First-principles data

Within LDA, the (11-20) surface of Ga2AsBi [R3m] (6.3 Å film) is found to have a surface energy of 0.6 J/m².